DFT results

compound & case & method & remark & result \\
\hline
a-Si₃N₄ surface bearing 4.3 NH₂ groups and 4.3 NH groups per nm² & reaction Mo(cht)(CO)3 → Mo(cht)(CO)2* + CO (Mo(cht)(CO)3 = tricarbonyl(cycloheptatriene)molybdenum), 1.16 nm² slab cell, gas phase at 10 Pa & transition-state theory on HSE06-D3(BJ)//r2SCAN+rVV10 & not checked against measurements; its edge-sharing tetrahedra may be unusually reactive; one patch of a glass that a learned potential made; the slab has a lower form & E_A (Arrhenius) for volatile product desorption at 250 °C 0.10 eV; common logarithm of k_des in s⁻¹ for the volatile product at 250 °C 12.7 \\
a-HfO₂ (6.7 OH/nm²) & reaction C6H15OSi* + H* → C6H16OSi at a full inhibitor layer of butyl(dimethylamino)dimethylsilane (bound by SiMe2(nBu)(NMe2) + H* → SiC6H15* + C2H7N; 2.5 per nm²), A = 1.19 nm² per cell & transition-state theory on ωB97M-V//r2SCAN+rVV10 & r2SCAN+rVV10 missed its lab check on layers' densities and losses; one patch of a glass that a learned potential made; other bonds change too & E_A (Arrhenius) for volatile product desorption at 250 °C 1.51 eV; common logarithm of k_des in s⁻¹ for the volatile product at 250 °C 5.7 \\
amorphous SiO2 with 4.1 OH per nm² & reaction [C2H3O2]* + Hf(MeCp)2Me2 → Me* + [C2H3O2]Hf(MeCp)2Me (Hf(MeCp)2Me2 = dimethylbis(methylcyclopentadienyl)hafnium) at a full inhibitor layer of acetic acid (bound by AcOH + OH* → C2H3O2* + H2O; 3.4 per nm²), 1.45 nm² cell, gas at 10 Pa & transition-state theory on rev-vdW-DF2//r2SCAN+rVV10 & not checked against measurements; one patch of a glass that a learned potential made; the separated products may be too high; the slab has a lower form; with estimated vibrations & E_A (Arrhenius) for volatile product desorption at 250 °C 0.91 eV; common logarithm of k_des in s⁻¹ for the volatile product at 250 °C 10.2 \\
a-Al₂O₃ (7.2 OH/nm²) & reaction O-H* + MoO2Cl2 → O-MoO2Cl* + HCl at a full inhibitor layer of trichloro(propyl)silane (bound by Si(nPr)Cl3 + H* → SiC3H7Cl2* + HCl; 2.7 per nm²), less one molecule per cell,, 1.11 nm² slab cell, gas phase at 10 Pa & transition-state theory on HSE06-D3(BJ)//r2SCAN+rVV10 & not checked against measurements; one patch of a glass that a learned potential made; the slab has a lower form; with estimated vibrations & E_A (Arrhenius) for volatile product desorption at 400 °C 0.53 eV; common logarithm of k_des in s⁻¹ for the volatile product at 400 °C 12.2 \\